[r2SCAN meta-GGA] wurtzite ZnO (P63mc), Mg on Zn's site next to interstitial Li, charge +1 (remark: such values missed their lab check, which had only other elements): initial-state Zn 2p binding-energy shift from the perfect crystal (one atom 2.0 Å from the defect's centre) = 0.83 eV, initial-state Zn 2p binding-energy shift from the perfect crystal (mean over 2 atoms 2.1 Å from the defect's centre) = 0.74 eV, initial-state Zn 2p binding-energy shift from the perfect crystal (one atom 3.9 Å from the defect's centre, the lower in value of 2 sorts there) = 0.69 eV, initial-state Zn 2p binding-energy shift from the perfect crystal (mean over 2 atoms 3.9 Å from the defect's centre, the higher in value of 2 sorts there) = 0.78 eV